{"formula": "B1-MoN", "xc": "LAK", "mean density of states in a window of roughly ±0.2 eV centred on EF [states/eV per atom]": 0.815, "average vF [10⁵ m/s]": 6.072}
{"formula": "WPtS4", "sg": "P2/m, No. 10", "case": "external pressure of 1 GPa", "xc": "optB86b-vdW", "mean density of states in a window of roughly ±0.2 eV centred on EF [states/eV per atom]": 0.460}
{"formula": "FeNiBP", "sg": "Pm, No. 6", "case": "external pressure of 6 GPa", "xc": "PBE", "mean density of states in a window of roughly ±0.2 eV centred on EF [states/eV per atom]": 0.539}
{"formula": "ThGeSe", "sg": "I4/mmm, No. 139", "case": "uniaxially strained by -1.2% along [100]", "xc": "SCAN", "mean density of states in a window of roughly ±0.2 eV centred on EF [states/eV per atom]": 0.148}
{"formula": "V2SeS", "sg": "P-6m2, No. 187", "xc": "PBEsol+SOC", "mean density of states in a window of roughly ±0.2 eV centred on EF [states/eV per atom]": 0.855, "average vF [10⁵ m/s]": 3.069}
{"formula": "Ni3Cu3Sn2", "sg": "Pm, No. 6", "case": "+3% shear, axes [010] and [001]", "xc": "r2SCAN", "mean density of states in a window of roughly ±0.2 eV centred on EF [states/eV per atom]": 0.459, "elastic strain energy [meV per atom]": 2.131, "τ_shear [GPa]": 1.750}
{"formula": "Ru3Pd2Ge2Si3", "sg": "Cmmm", "xc": "PBEsol", "mean density of states in a window of roughly ±0.2 eV centred on EF [states/eV per atom]": 0.315, "G_Hill [GPa]": 62.03, "Hill-averaged Young's modulus [GPa]": 170.0, "ν (Hill average)": 0.370, "longitudinal acoustic velocity (polycrystalline average) [km/s]": 5.707, "transverse sound velocity vt of the polycrystalline aggregate [km/s]": 2.589}
{"formula": "La2TiGaS6", "sg": "Fm-3m, No. 225", "xc": "PBE", "mean density of states in a window of roughly ±0.2 eV centred on EF [states/eV per atom]": 0.602}
{"formula": "TaNbCN", "sg": "P3m1", "xc": "r2SCAN", "mean density of states in a window of roughly ±0.2 eV centred on EF [states/eV per atom]": 0.582, "average vF [10⁵ m/s]": 3.884}
{"formula": "Sb2FeAlO6", "sg": "C2/m, No. 12", "xc": "PBE", "mean density of states in a window of roughly ±0.2 eV centred on EF [states/eV per atom]": 0.297, "spin polarization near the Fermi level [%]": -62.81}
{"formula": "WMo6", "sg": "R-3", "case": "-3% biaxial strain in the (0001) plane", "xc": "PBEsol", "mean density of states in a window of roughly ±0.2 eV centred on EF [states/eV per atom]": 0.597, "elastic strain energy [meV per atom]": 39.33, "average in-plane stress (σxx + σyy)/2 (tensile > 0) [GPa]": -14.00}
{"formula": "BaPbCu2O4", "sg": "Amm2", "xc": "PBE", "mean density of states in a window of roughly ±0.2 eV centred on EF [states/eV per atom]": 0.190}